Calculated properties

Formula	Space group	Case	Method	Remark	Result
Cu<sub>5</sub>Ag<sub>2</sub>(0001) surface	R-3m, No. 166	14.8 Å film	vdW-DF-cx	-	density of states within about 0.2 eV of the Fermi level 0.294 states/eV per atom
PdMoTiHf	P4mm, No. 99	-	r2SCAN meta-GGA	-	density of states within about 0.2 eV of the Fermi level 0.641 states/eV per atom; mean Fermi velocity 3.917 10⁵ m/s
InZnPd<sub>2</sub>(110) surface	Fm-3m, No. 225	11.1 Å film	r2SCAN meta-GGA	doubtful	density of states within about 0.2 eV of the Fermi level 0.394 states/eV per atom
TiMnLaGe<sub>2</sub>(100) surface	I-4m2, No. 119	8.1 Å film	r2SCAN meta-GGA	doubtful	density of states within about 0.2 eV of the Fermi level 0.487 states/eV per atom; spin polarisation near the Fermi level -40.42 %; largest spin moment on one atom 3.547 μB
InSc<sub>2</sub>Se	R-3m, No. 166	-	HSE06 hybrid DFT	-	density of states within about 0.2 eV of the Fermi level 0.444 states/eV per atom; mean Fermi velocity 5.034 10⁵ m/s
NiCo<sub>2</sub>Y<sub>3</sub>	P4/mmm, No. 123	-	r2SCAN meta-GGA	-	density of states within about 0.2 eV of the Fermi level 0.413 states/eV per atom; spin polarisation near the Fermi level 31.98 %; largest spin moment on one atom 1.334 μB
Sn<sub>3</sub>Pd<sub>4</sub>Mg<sub>2</sub>	-	(001)-oriented slab, about 9 Å thick ({0001} on the underlying hexagonal axes), with Pb for the outermost Sn	HSE06 hybrid DFT	-	density of states within about 0.2 eV of the Fermi level 0.338 states/eV per atom
BiTeS2O	P4/nmm	(101) surface, 11.3 Å film	DFT (PBEsol)	doubtful	density of states within about 0.2 eV of the Fermi level 0.206 states/eV per atom
BiSc<sub>2</sub>Se	R-3m, No. 166	-	DFT (PBEsol)	-	density of states within about 0.2 eV of the Fermi level 0.516 states/eV per atom; mean Fermi velocity 4.430 10⁵ m/s; shear modulus (Hill average) 42.22 GPa; Young's modulus (Hill average) 106.9 GPa; elastic constant C11 124.8 GPa; elastic constant C12 39.65 GPa
GaIr<sub>3</sub>Y<sub>2</sub>(10-10) surface	P6<sub>3</sub>/mmc, No. 194	9.5 Å film	r2SCAN meta-GGA	-	density of states within about 0.2 eV of the Fermi level 0.649 states/eV per atom
CrMoTa<sub>2</sub>N<sub>4</sub>(11-20) surface	P-6m2, No. 187	5.7 Å film	r2SCAN meta-GGA	-	density of states within about 0.2 eV of the Fermi level 0.325 states/eV per atom; spin polarisation near the Fermi level 20.93 %
Al<sub>2</sub>Ru<sub>3</sub>Ta(110) surface	P4/mmm, No. 123	4.3 Å film	DFT (PBEsol)	-	density of states within about 0.2 eV of the Fermi level 1.240 states/eV per atom